First-principles data

We ran r2SCAN meta-GGA on rock-salt ZrN (space group Fm-3m, No. 225) and found that its incompressibility is 264 GPa. As measured, it has a bulk modulus of 248 GPa.